Calculated properties

Ca2HfZr3Ir4 (C222)
functional: r2SCAN
average bond length from Zr to its 4 closest atoms: 2.691 Å